Computed values

With RPBE on r2SCAN geometries, we obtain for Ga migration by the vacancy mechanism in Ti2N (P42/mnm) (on Ti's site, paired with a vacancy of Ti) (remark: the same calculation in r2SCAN missed its lab check) an activation energy for diffusion with a frozen-in vacancy concentration of 1.76 eV. With rev-vdW-DF2, we obtain for solid Ti2(C7H12N3)4(NtBu)2 (C7H12N3 has SMILES C1CN=C2[N-]CCCN2C1) (molecular crystal, space group Pbca, 4 formula units per primitive cell) a mean Ti–N bond distance of 2.138 Å, a mean Ti–C bond distance of 2.624 Å, an average distance between bridged Ti atoms of 3.470 Å, a shortest intermolecular C···H distance of 2.61 Å, a shortest intermolecular N···H distance of 2.55 Å and a shortest intermolecular hydrogen–hydrogen contact distance of 2.16 Å. Calculations on Ge migration by the vacancy mechanism in NbN (P-6m2) (on N's site, paired with a vacancy of N, rich limits set by the pure elements or spontaneous vacancies, ignoring other compounds) with PBEsol on r2SCAN geometries (remark: the same calculation in r2SCAN missed its lab check; a structure wasn't relaxed in its final electronic state; diffusion in real samples may be far faster) yield a Q with thermal equilibrium vacancies (Nb-rich limit) of 5.18 eV and a Q with thermal equilibrium vacancies (N-rich limit) of 7.84 eV. With r2SCAN+rVV10, we obtain for the reaction SiCl3* → SiCl2* + Cl* (decomposition of an adsorbed fragment; the group's Cl moves to a surface Ge atom that is bonded to its site, and its Si atom bonds to a surface Ge atom that is bonded to its site) at neighbouring atoms of two dimers in one row (Ge-SiCl3 and Ge-Cl) on Ge(001) 2×1 surface without co-adsorbates (surface cell area 2.56 nm²) (remark: not checked against measurements) a reaction energy for forming the product at the most favorable site found of -0.07 eV. With r2SCAN+rVV10, we obtain for H at an interstitial site near the interface between the MoS2 monolayer and its amorphous Al2O3 overlayer (d = 6.5 Å from interface 1 into a-Al2O3, bonding: 1 O (q = +1), 2 Al (q = -1)) (remark: one site in one model; one charge is only metastable; its depth differs with its charge; the same calculation in HSE06 missed its lab check) a trap level E_t(+1/-1) measured from E_V of the MoS2 monolayer of 1.86 eV. With BEEF-vdW on rev-vdW-DF2 geometries, we obtain for an ordered monolayer of the alkene C20H40 (C-H* + R-CH=CH2 → C-CH2CH2R*, R = octadecyl) on diamond(111) with complete H termination of the top C atoms, one H each (molecular coverage 5.21 nm⁻², 2 per periodic cell) (remark: this kind of calculation missed its lab check; such changes were mostly too negative) a coating-induced vacuum level shift without band bending of -0.43 eV. With rev-vdW-DF2, we obtain for the band of the O-H stretch of OH bonded to Si (one mode per cell) at the reacting site after the step O-SiMe3* + MoO2Cl2 → O-MoO2Cl* + SiMe3Cl (earlier: SiMe3(NMe2) binds at O-H and loses NMe2 as HNMe2) on α-cristobalite SiO2(101) slab bearing 4.9 single silanols (≡Si-OH) per square nanometer of surface (1.6 nm² supercell) (remark: not checked against measurements; the product may have lower forms) an out-of-plane IR intensity per cell of 38 km/mol. Calculations on sulfur diffusion from below toward the Cu(100) surface (areal density 1.7 S nm⁻², outward hop from the lowest-energy site between 2.15 and 4.3 Å deep to the lowest-energy on-surface site) with rev-vdW-DF2 (remark: not checked against measurements; the saddle leads to a state with a displaced host atom) yield an energy barrier for the entire pathway, neglecting zero-point vibrational energy of 0.10 eV, a change in the energy barrier on including zero-point energy of -0.02 eV and a pre-exponential factor k_0 of the rate coefficient at 300 °C of 5.9e+12 s⁻¹. With HISS + one-dimensional multiphonon theory with HSE06 coupling, we obtain for Ge on P's site in zinc-blende InP (F-43m) (net spin 1 μB at charge 0 and 0 μB at charge -1) (remark: from an extrapolated curve; near or past the s-wave limit, so it only shows fast capture; such values missed their lab check badly, and real capture can be far faster) a σ_p (direct multiphonon, 300 K, q = -1) of 2.6e-13 cm². Calculations on the removal of one surface atom as CCl4(g) on 4H-SiC(11-20) + 11.2 HCl/nm² (adsorbed on the bare surface) (surface unit cell of 1.07 nm²) with RPBE//r2SCAN+rVV10 (remark: not checked against measurements; a rebuilt layer, which a real surface needn't reach; an upper bound) yield a minimum removal energy over the sites sampled, any ligands coming from the surface of 7.13 eV. With transition-state theory with Eckart tunneling on ωB97M-V//ωB97X-D3(BJ), we obtain for the gas-phase reaction HfCpCl3 + Si(NH2)(OSiH3)3 → Hf(NHSi(OSiH3)3)CpCl2 + HCl (second reactant: a molecular model of an amino group on oxide; surface modeled: silicon oxynitride) (remark: not checked against measurements; another of the model's groups binds in the highest saddle, which may lie too low) a log10 of the fraction of collisions leading to reaction at 100 °C (high-pressure limit) of -13.9, a log10 of the fraction of collisions leading to reaction at 200 °C (high-pressure limit) of -13.0, a log10 of the fraction of collisions leading to reaction at 300 °C (high-pressure limit) of -12.3 and a log10 of the fraction of collisions leading to reaction at 400 °C (high-pressure limit) of -11.9. With optB88-vdW on rev-vdW-DF2 geometries, we obtain for an ordered monolayer of the carboxylic acid C11H5F17O2 (R-COOH → RCOO* + ½ H2, R = 1H,1H,2H,2H-perfluorodecyl) on clean silver (111) surface (molecular coverage 2.32 nm⁻², 1 per periodic cell) (remark: not checked against measurements) a reaction energy per molecule relative to the uncoated surface and gas-phase molecules (negative = favorable) of -1.42 eV. Calculations on an adsorbed manganese cluster of 6 atoms on clean RuO2(110) (adsorption only, no surface reaction) with RPBE (remark: the same calculation in r2SCAN+rVV10 missed its lab check; a larger cell may hold a lower, longer shape; rests on an intact structure that is metastable against reacting with the surface; the slab's magnetism may be an artefact) yield an energy of the heaped or upright form relative to the flat-lying form of 1.06 eV. Calculations on chd(ads) → cyclo[CH2CHCHCHCHCH](ads) + H(ads) on Cl-precovered Ir(111) (6.8 Cl per nm²) (1.03 nm² cell, chd: 1,3-cyclohexadiene) with harmonic transition-state theory on optB88-vdW//rev-vdW-DF2 (remark: the same calculation in rev-vdW-DF2 missed its lab check on clean surfaces' barriers; the barrier may be too high, as the path starts above the reactants' lowest state; the layer rearranges into a higher form than its reference, and a lower one may exist; any barrier to entering the layer is left out; may be too fast, as any rise to the separated fragments isn't counted) yield a log10(reaction probability per collision from the gas) at 300 °C, site blocking by the layer ignored of -1.5. Calculations on V_N-Be_B in h-boron nitride (at the measured lattice, charge -2, atom: Be with 2 N at 1.60 Å and 2 B at 2.10 Å, part of the defect) with HSE06 ΔSCF on r2SCAN geometries (remark: such values missed their lab check, which had only other elements) yield a Be 1s XPS chemical shift vs. Be on the B site (q = -1) of 0.17 eV. With HSE06 (partly with r2SCAN force constants) + T-matrix, we obtain for the point defect N_O in indium gallium zinc oxide (R3m, #160) (ordered approximation, O position with 3 Ga + 1 Zn in the first coordination shell, net defect charge -1) (remark: not checked against measurements; the defect's scattering is probably a little low; a charged defect's resonance can depend on the cell's size; the real, disordered material conducts heat much less well) a first (lowest) phonon-scattering resonance frequency, from phase shifts, whether sharp or broad of 2.5 THz. With r2SCAN+rVV10, we obtain for RuCp2 adsorbed on hydroxylated MgO(111), with 13.1 bridging OH per nm² (coverage 1.09 per nm², intact) a net Bader charge of the adsorbate of 0.00 e and a vacuum level shift upon adsorption of 0.11 eV. With DFT-HSE06, we obtain for interstitial N in monoclinic ZrO2 (P21/c) (net spin 0 μB at charge +3 and 1 μB at charge +2) (remark: such values missed their lab check) a PL FWHM (0 K, electron capture, initial charge +3) of 0.64 eV. Calculations on HfO2 in the tetragonal P42/nmc phase with 1.56% anion-site C substitution and compensating vacancies on 1.56% of the O sites (σ = 0, Hf32CO62 supercell) with r2SCAN+rVV10 (remark: not checked against measurements; the tetragonal cell is distorted, and is tetragonal only on average) yield a shortest edge length of the pseudo-cubic unit cell of 5.062 Å, a b_pc (a_pc ≤ b_pc ≤ c_pc) of 5.089 Å and a longest cell edge in the pseudocubic setting of 5.159 Å. With HSE06 on r2SCAN+rVV10 geometries, we obtain for a bilayer of GaSe-type GaInS2 (S-In-Ga-S from the bottom) on GaSe in AbbA CbbC stacking (bottom-up stacking notation, uppercase anions, strained into a commensurate 1×1 cell) (remark: not checked against measurements) a highest valence-band energy minus the top-side vacuum energy, at 0.17 of the way from the Γ point to the K point of -5.844 eV, a share of the VBM partial charge density in layer 1 from the bottom of 85 %, a share of the VBM partial charge density in layer 2 from the bottom of 15 %, a conduction band minimum at Γ relative to the top vacuum level of -3.888 eV, a fraction of the CBM probability density in layer 1 from the bottom of 5 % and a fraction of the CBM probability density in layer 2 from the bottom of 95 %. Calculations on interstitial Cl in Ni2Si (Pnma) (most stable site, Cl next to 4 Ni and 2 Si, Cl taken from HCl with release of H2) with PBEsol on rescaled r2SCAN geometries (remark: not checked against measurements; the small cell strains the interstitial, raising its energy) yield a solution energy without ZPE correction of 6.62 eV and a zero-point-corrected dissolution energy (zero-point term from r²SCAN) of 6.62 eV. Calculations on an As vacancy near the interface of pseudomorphic In0.5Ga0.5As on InP(001) (9.6 Å into the In0.5Ga0.5As from interface 2, at a site bonded to 2 Ga + 2 In) with TASK (remark: one site in one model; a metastable level in HSE06; not converged with the cell's size; the same calculation in HSE06 missed its lab check) yield a 0/-1 trap level above the In0.5Ga0.5As valence band edge of 0.68 eV. With LAK on r2SCAN geometries, we obtain for a Zn atom (bonded to 4 O at 1.99 to 2.13 Å) in amorphous gallium-zinc oxide (1:2 Ga:Zn) (non-defective cell, melt-quench realization 5) (remark: such values missed their lab check; a learned potential made the glass) a nuclear quadrupole coupling constant C_Q of ⁶⁷Zn of 26.5 MHz. Calculations on an additional Ar atom in a-TiSi (in one cell, at the highest saddle of the easiest endless path, with nearby atoms Ti 2.34, Ti 2.40, Ti 2.45, Si 2.68 Å away, without zero-point energy) with RPBE on rescaled r2SCAN geometries (remark: not checked against measurements; the chain of hops may not join up in DFT; for H in metallic glasses such barriers are mostly above the measured ones; a learned potential made the glass) yield an activation energy for argon permeation per atom, relative to the gas of 7.05 eV. With r2SCAN-D4//ωB97X-D3(BJ), we obtain for the reaction of RuOF4 with H2O2 to form RuO(OOH)F3 and HF in the gas phase (remark: the same calculation in ωB97M-V missed its lab check on transition metals' reaction enthalpies) an enthalpy change of the reaction at 298 K of -76.8 kJ mol⁻¹. With DFT-HSE06, we obtain for Au on Ti's site in Pb2ZrTiO6 (R3m) (remark: a further charge may be stable) a highest stable charge state of 1 e and a lowest thermodynamically stable charge state of -3 e. With LAK on r2SCAN geometries, we obtain for an O atom (bonded to 2 Ga and 1 Zn; 2.86 Å from the defect) at interstitial H (charge -1; as H on metal; nearest metals Zn at 1.7 Å, Zn at 1.8 Å, Ga at 3.1 Å, Zn at 3.1 Å and Ga at 3.2 Å) in a-In–Ga–Zn–O with cation ratio In:Ga:Zn = 3:2:1 (remark: such values missed their lab check; a learned potential made the glass; usually not the lowest form at this charge) a ¹⁷O quadrupolar coupling constant C_Q of 4.75 MHz. With ωB97M-V/C-PCM//B3LYP-D4, we obtain for the scission of the Si-N bond of SiF3-N(SiH3)2 (a Si3N4 model cluster) by HF2⁻ in aqueous solution (associative pathway, 2 additional explicit waters, etchant concentration 1 mol/L) (remark: this method missed its lab check; ωB97M-V's Si-N barriers are far below those from measured etch rates) a free energy of activation ΔG_act (25 °C, max. rise from reactants or any prior minimum) of 53.8 kJ mol⁻¹ and a base-10 logarithm of the per-bond Eyring rate in s⁻¹ at 25 °C and an etchant concentration of 1 mol L⁻¹ of 3.4. With HSE06 on r2SCAN geometries, we obtain for a Ga atom (with a share of the trapped electrons; neighbours O at 1.93, 1.96 and 2.00 Å; nearest metal In at 2.80 Å; 1.57 Å from the defect) at an O vacancy (charge 0; the missing O was bonded to 3 In and 1 Ga; nearest metals Ga at 1.6 Å, In at 2.1 Å, In at 2.6 Å, In at 2.6 Å and Ga at 3.6 Å) in amorphous indium-gallium oxide (1:1 In:Ga) (remark: such values missed their lab check; a learned potential made the glass; the sign means little, as η is near 1) a C_Q(⁷¹Ga) of -16.3 MHz and an asymmetry parameter η of the electric field gradient tensor of 0.94. With DFT-r2SCAN, we obtain for Zn-for-Ir substitution in amorphous Ir45Ta55 (averaged over sites) (remark: a learned potential made the glass) an atoms-in-molecules (AIM) charge on Zn of 0.00 e, a V_Bader(Zn) of 12.6 Å^3, a magnetic moment of Zn of 0 Bohr magnetons and a d_NN of Zn of 2.55 Å. Calculations on Zr on In's site next to interstitial O in bixbyite In2O3 (Ia-3) (charge -1, on the In site with 6 O at 2.13 to 2.23 Å, atom: O with 1 Zr at 2.02 Å, 3 In at 2.14 to 2.40 Å and 4 O at 2.47 to 2.59 Å, part of the defect) with PBEsol ΔSCF on r2SCAN geometries (remark: such values missed their lab check) yield an O 1s BE shift vs. pristine crystal of -1.33 eV. Calculations on an O atom (bonded to 3 In at 2.08 to 2.33 Å) in a-In–Ga–Zn–O with cation ratio In:Ga:Zn = 4:1:1 (non-defective cell, melt-quench realization 7) with r2SCAN with semicore states (remark: such values missed their lab check; a learned potential made the glass) yield a ¹⁷O quadrupolar coupling constant C_Q of -2.47 MHz.